First-principles data

Crystal & Case & Method & Remark & Result \\
\hline
clean W(110) & reaction AlCl3 → AlCl3* (between the inhibitors) at a full inhibitor layer of butanethiol (bound by BuSH → C4H9S* + ½ H2; 6.1 per nm²), less one molecule per cell,, 1.48 nm² cell & r2SCAN+rVV10 & not checked against measurements; the inhibitors move aside, over an unknown barrier; the reference layer relaxed to a lower form; the top may be a constrained point on the way into the layer & transition-state energy (relative to the separated reactants) 0.32 eV; activation barrier (from the adsorbed state) 0.84 eV \\
hexagonal-phase La2O3(0001) hydroxylated to 10.0 OH groups/nm² & reaction [C6H6N]* + Ru(EtCp)2 → EtCp* + [C6H6N]Ru(EtCp) (Ru(EtCp)2 = bis(ethylcyclopentadienyl)ruthenium) at a full inhibitor layer of aniline (bound by aniline + OH* → C6H6N* + H2O; 3.3 per nm²), 1.20 nm² cell, gas at 10 Pa & transition-state theory on rev-vdW-DF2//r2SCAN+rVV10 & not checked against measurements; from a constrained structure, not a true saddle; the slab has a lower form; the surface has many forms, and lower ones may exist; with estimated vibrations & Arrhenius activation energy of the reaction from the adsorbed state (250 °C) 5.60 eV; log10 of the rate constant of the reaction from the adsorbed state in s⁻¹ (250 °C) -41.1; log10 of the reaction probability per collision (250 °C) -53.8 \\
bare a-Al2O3 & reaction [C6H5N]H* + Ru(EtCp)2 → [C6H5N]Ru(EtCp)* + EtCpH (Ru(EtCp)2 = bis(ethylcyclopentadienyl)ruthenium) at a full inhibitor layer of aniline (bound by aniline → C6H6N* + H*; 2.7 per nm²), 1.11 nm² cell & ωB97M-V//r2SCAN+rVV10 & not checked against measurements; one patch of a glass that a learned potential made & reaction energy (from the separated reactants to the adsorbed products) 1.32 eV \\
a-SiO2 (4.1 OH/nm²) & reaction O-H* + Ru(EtCp)2 → O-Ru(EtCp)* + EtCpH (Ru(EtCp)2 = bis(ethylcyclopentadienyl)ruthenium) at a full inhibitor layer of (tert-butyl)(dimethylamino)dimethylsilane (bound by SiMe2(tBu)(NMe2) + H* → SiC6H15* + C2H7N; 2.1 per nm²), less one molecule per cell,, 1.45 nm² cell & HSE06-D3(BJ)//r2SCAN+rVV10 & not checked against measurements; a higher saddle may lie on the way; an unconfirmed saddle; one patch of a glass that a learned potential made; the slab has a lower form & transition-state energy (relative to the separated reactants) 1.74 eV; activation barrier (from the adsorbed state) 2.73 eV \\
amorphous WO3 with 4.1 OH per nm² (a model of tungsten's native oxide), carrying the product of O-H* + Ru(dmpd)2 → O-Ru(dmpd)* + Hdmpd & H2 adsorbed, 1.46 nm² cell, gas at 10 Pa & transition-state theory on optB88-vdW//r2SCAN+rVV10 & not checked against measurements; one patch of a glass that a learned potential made; the precursor's own reaction is doubtful & log10 of the equilibrium fractional coverage by the intact molecule, ignoring reactions (250 °C) -7.5 \\
Ru(0001)-(2×2)-O (0.25 ML, hcp sites) & HfCl4 adsorbed on a full inhibitor layer of (dimethylamino)trimethylsilane (bound by SiMe3(NMe2) → SiC3H9* + C2H6N*; 1.1 per nm²), 1.76 nm² cell & transition-state theory on rev-vdW-DF2//r2SCAN+rVV10 & not checked against measurements; the inhibitors move aside, over an unknown barrier; with estimated vibrations & Arrhenius activation energy of molecular desorption (250 °C) 1.74 eV; log10 of the rate constant of molecular desorption in s⁻¹ (150 °C) -3.4; log10 of the rate constant of molecular desorption in s⁻¹ (250 °C) 0.5; log10 of the rate constant of molecular desorption in s⁻¹ (350 °C) 3.2 \\
bare Ru(0001) versus hydroxylated hexagonal La2O3(0001), with 10.0 OH per nm² & initial uptake of RuO4 with no inhibitor, precursor at 10 Pa & transition-state theory on rev-vdW-DF2//r2SCAN+rVV10 (no better than guessing on published processes) & this method missed its lab check on sticking probabilities; first steps on ideal surfaces, not a film's selectivity; the limits are for a further step that takes 1 s or no time; the slab has a lower form; this approach missed its lab check on selectivity; uptake on Ru(0001) may be too high & lower limit of log10 of the uptake rate on Ru(0001) over that on La2O3 (150 °C) 0.8; lower limit of log10 of the uptake rate on Ru(0001) over that on La2O3 (250 °C) 1.5; lower limit of log10 of the uptake rate on Ru(0001) over that on La2O3 (350 °C) 1.9; upper limit of log10 of the uptake rate on Ru(0001) over that on La2O3 (150 °C) 10.6; upper limit of log10 of the uptake rate on Ru(0001) over that on La2O3 (250 °C) 11.9; upper limit of log10 of the uptake rate on Ru(0001) over that on La2O3 (350 °C) 12.8 \\
wz-CoO(0001) with 5.7 bridging OH nm⁻², as a model of the native oxide on cobalt & tricarbonyl(trimethylenemethane)ruthenium adsorbed on a full inhibitor layer of butanethiol (bound by BuSH + OH* → C4H9S* + H2O; 5.7 per nm²), 1.40 nm² cell & transition-state theory on optB88-vdW//r2SCAN+rVV10 & not checked against measurements; this method nearly closes the oxide's gap; with estimated vibrations & log10 of the rate constant of molecular desorption in s⁻¹ (150 °C) 12.9 \\